First-principles data

| Formula | Space group | Theory | Remark | net magnetic moment μ [μ_B/atom] |
|---|---|---|---|---|
| Zr2MoN3 | P-62m | DFT (r2SCAN) | - | 0.00 |
| W2FeB2 | Immm | DFT (r2SCAN) | the magnetic order is undecided | 0.00 |
| Ag$_{2}$HfSiO$_{5}$ | Pna2$_{1}$, #33 | r²SCAN+rVV10 | - | 0.00 |
| PdPtCu$_{2}$ | Fm-3m, #225 | DFT (r2SCAN) | - | 0.00 |
| Ba3MoSe5 | P-62m | DFT (r2SCAN) | - | 0.00 |
| ZnTi$_{4}$N$_{3}$ | P6$_{3}$/mmc, #194 | DFT (r2SCAN) | - | 0.00 |
| Fe$_{5}$CoGe$_{2}$ | Pn-3m, #224 | DFT (r2SCAN) | - | 1.68 |
| GeSiSe$_{4}$ | P2$_{1}$/c, #14 | r²SCAN+rVV10 | - | 0.00 |
| Gd3In5O12 | P-3m1 | DFT (r2SCAN) | - | 0.00 |
| Sr$_{5}$GeP$_{2}$ | Pnma, #62 | DFT (r2SCAN) | - | 0.00 |
| GeRuO$_{4}$ | P2$_{1}$/c, #14 | DFT (r2SCAN) | - | 0.00 |
| ScNi$_{4}$Si$_{3}$ | Amm2, #38 | DFT (r2SCAN) | - | 0.00 |
| LaYIrO$_{5}$ | P2$_{1}$, #4 | r²SCAN+rVV10 | the magnetic order is undecided | 0.12 |
| NaCaNi$_{2}$Ti$_{8}$N$_{12}$ | C2/m, #12 | DFT (r2SCAN) | the magnetic order is undecided | 0.06 |
| InNb$_{3}$O$_{6}$ | P1, #1 | DFT (r2SCAN) | - | 0.00 |
| Rb3SmSb2 | Ibam | r²SCAN+rVV10 | 4f moments left out | 0.00 |